Calculated properties

Compound; Symmetry; System; Method; Remark; Result
HCl (hydrogen chloride); Fm3̄m, #225; at 1.5 GPa; r²SCAN+rVV10; -; "density of states N(E) averaged over approximately EF ± 0.2 eV 0.285 states/eV per atom; mean Fermi velocity ⟨vF⟩ 3.053 10⁵ m/s"
La₃Pb₄; Immm, #71; -; r²SCAN+rVV10+SOC; -; density of states N(E) averaged over approximately EF ± 0.2 eV 0.653 states/eV per atom
Ni₄In₃Sn₂Sb; P3m1, #156; -; revTPSS; -; density of states N(E) averaged over approximately EF ± 0.2 eV 0.383 states/eV per atom
PdNiPtSi2; Pmc21; -; r²SCAN+SOC; -; density of states N(E) averaged over approximately EF ± 0.2 eV 0.142 states/eV per atom
Fe3PtNi4; Pmmm; -; AM05; -; "density of states N(E) averaged over approximately EF ± 0.2 eV 0.866 states/eV per atom; spin polarisation in the vicinity of the Fermi level -57.08 %; maximum local spin moment 2.788 μB"
Hf₄AuCdC₂; P6̄m2, #187; on the lattice of Hf4AuZnC2; WC; -; density of states N(E) averaged over approximately EF ± 0.2 eV 0.522 states/eV per atom
Mg₅Pd₄Pt; P4/mmm, #123; -; mBEEF; doubtful; density of states N(E) averaged over approximately EF ± 0.2 eV 0.236 states/eV per atom
W₂Ta₃C₅; R3̄m, #166; -; TM; -; density of states N(E) averaged over approximately EF ± 0.2 eV 0.391 states/eV per atom